Calculated properties

Task: estimate the DFT-HSE06 result for an O vacancy near an interface of the Hf0.5Zr0.5O2/SiO2/Si(001) stack (0.6 Å into the amorphous SiO2 from interface 2, the first interface of SiO2 with Hf0.5Zr0.5O2, at a site bonded to 2 Si) (remark: one site in one model; the carrier is trapped on other atoms nearby; this method missed its lab check).
Answer: A_iso(91Zr) of the atom with the highest spin population, q = +1 -27.1 MHz